First-principles data

compound	space group	case	method	energy of cleavage [J m⁻²]
V2Pt3Se5Te5	Cm	sheet, 1 layer	r2SCAN+D3(BJ)	0.46
AuF2	Cmce, #64	2D sheet, 1-layer	r2SCAN+D4	0.52
BiSeI	P2_1/m, #11	2D sheet, 1-layer	rVV10	0.29
TiSnPt2Se8	Cm, #8	2D sheet, 1-layer	r2SCAN+D3(BJ)	0.35
ordered W0.5Mo0.5S0.5Se1.5	P2/m, #10	2D sheet, 2-layer	r2SCAN+D3(BJ)	0.48
PtSSe	P-3m1, #164	2D sheet, 1-layer	rVV10	0.49
Sb2S3	P2_1/m, #11	2D sheet, 3-layer	r2SCAN+rVV10	0.39
ZnTe	R-3m, #166	2D sheet, 3-layer	HSE06+D3	0.22
ZrSeHI	R3m, #160	2D sheet, 2-layer	PET-MAD-S 1.6+D3(BJ) (machine-learned potential)	0.37
PbMnBr4	P2/m, #10	2D sheet, 1-layer	SevenNet-0+D3(BJ) (machine-learned potential)	0.19
TaSn3S8	C2/m, #12	2D sheet, 1-layer	optPBE-vdW	0.31
CdAt2	R-3m, #166	2D sheet, 2-layer	rVV10	0.30
In2Ga4Te3S3	Cm	sheet, 1 layer	r2SCAN+D3(BJ)-ATM	0.24
NbPo2H	R3m, #160	2D sheet, 1-layer	rVV10	0.47
1T-SnS2	-	2D sheet, 2-layer	PBEsol+D3	0.43
InSeF	C2/m, #12	2D sheet, 2-layer	PET-MAD-S 1.6+D3(BJ) (machine-learned potential)	0.28